Within PBE, NdNi₅Sn (P6₃/mmc) is found to have a heat of formation of -0.3 eV/atom. Within GFN1-xTB (tight binding), a sheet of TiSSe (+1% biaxial strain in its plane) (remark: without LO-TO splitting) is found to have a highest phonon wavenumber at q = 0 (without LO–TO splitting) of 301 1/cm. A 2D sheet of WMoS₄ (-0.75% uniaxial strain in its plane, at right angles to a shortest lattice vector) was studied in PBEsol, where its conduction band minimum below the vacuum level equals 4.0 eV. Within PBE, TiSiO₄ (titanium orthosilicate) (Cmmm) (remark: without LO-TO splitting) is found to have a highest phonon wavenumber at q = 0 (without LO–TO splitting) of 827 1/cm. cubic strontium zirconate (+3% biaxial strain in the (111) plane) was studied in PBE, where its directionally averaged hole effective mass (harmonic mean) equals 1.375 m_e, its strain energy per atom equals 21.16 meV atom⁻¹ and its direction-averaged in-plane stress σ_ip (positive for tension) equals 7.783 GPa. Within SevenNet-l3i5 (machine-learned potential), Co₂Pt₃Si₁₀ (I4/mmm) (+2.4% biaxial strain in the (001) plane, other dimensions held) is found to have a strain energy per atom of 15.71 meV atom⁻¹ and a direction-averaged in-plane stress σ_ip (positive for tension) of 6.648 GPa. Hf₄CNS₂ (P-31m) was studied in vdW-DF (remark: doubtful), where its electronic density of states near the Fermi level (within about 0.4 eV) equals 0.322 states/eV per atom. demicheleite-(I) (bismuth sulfoiodide) (+1.5% uniaxial strain along [010]) was studied in PET-OMAD-S+D3(BJ) (machine-learned potential), where its strain energy per atom equals 0.621 meV atom⁻¹ and its longitudinal stress in uniaxial tension (+) or compression (−) equals 0.485 GPa. Cd₃CoMn₈O₁₆ (C222) was studied in PBE+U, where its V/N equals 12 Å³/atom. NaBiS₂ (sodium bismuth sulfide) (R-3m) (-0.8% biaxial strain in the (0001) plane) was studied in PBEsol, where its a equals 3.981 angstrom, its lattice constant c equals 20.30 angstrom, its mass per unit volume equals 5.293 g/cc, its mean NN distance equals 2.833 angstrom, its shortest S–X distance (X in the first shell) equals 2.812 angstrom and its longest S bond length in the first coordination shell equals 2.897 angstrom. TiZrN₂ (P-6m2) was studied in PET-OMat-S (machine-learned potential), where its V/N equals 11 Å³/atom. Within HSE06@PBE, LiBiO₃ (lithium bismuthate) (R-3c) is found to have a computed direct gap E_g,dir of 1.935 eV. Experimentally, LiBiO3 (Pccn) has an optical gap of 1.8 eV (diffuse reflectance). Nb₃MoRu₅Co₃ (Pmm2) was studied in revTPSS, where its electronic density of states near the Fermi level (within about 0.4 eV) equals 1.034 states/eV per atom. Within rVV10, W2MoGeSi5 (Cm) is found to have an electronic density of states near the Fermi level (within about 0.2 eV) of 0.101 states/eV per atom. h-boron nitride (P6₃/mmc) (-3% uniaxial strain along [1-100], other dimensions held) was studied in GW (G0W0@PBE), where its computed energy gap equals 5.3 eV. Experimentally, unstrained BN (h-BN, P63/mmc) has a band gap of 6.1 eV. LiBeAs (P4/nmm) was studied in PBE, where its computed direct gap E_g,dir equals 1.307 eV. Within PBE, HfTiSi2 (Pmn21) is found to have a heat of formation of -0.8 eV/atom. Sc₄Mn₇Al (P-3m1) (-2% uniaxial strain along [11-20]) was studied in r²SCAN, where its electronic density of states near the Fermi level (within about 0.4 eV) equals 1.013 states/eV per atom, its strain energy per atom equals 2.799 meV atom⁻¹ and its longitudinal stress in uniaxial tension (+) or compression (−) equals -3.064 GPa. Within PBEsol, K₂TaNbS₆ (P4/mmm) (remark: doubtful) is found to have an electronic density of states near the Fermi level (within about 0.2 eV) of 0.331 states/eV per atom. Within PBEsol, HfSn₂TiO₈ (C2/m) (remark: without LO-TO splitting) is found to have a highest phonon wavenumber at q = 0 (without LO–TO splitting) of 762 1/cm. PtNi₃SiGe₃ (Pm) (+1.5% shear strain between [100] and [010]) was studied in PW91, where its computed energy gap equals 0.0 eV. wurtzite zinc sulfide was studied in GW (G0W0@PBEsol), where its computed energy gap equals 3.4 eV. Experimentally, it has a band gap of 3.91 eV (2H, 2 K, gap at Gamma). Within PBE, Ga₄NP₃ (R3m) is found to have a Hill-averaged shear modulus G_H of 44.17 GPa, a Young's modulus (Voigt–Reuss–Hill average) of 113.0 GPa, a second-order elastic constant C11 of 139.7 GPa, a second-order elastic constant C12 of 67.01 GPa, a second-order elastic constant C13 of 42.28 GPa and a second-order elastic constant C33 of 186.9 GPa. Within LDA, MgZn₂O₃ (Cm) (Cm order with 50% unlike pairs) is found to have an energy per atom referenced to the Cm-ordered phase with 44% unlike pairs of -0.555 meV atom⁻¹.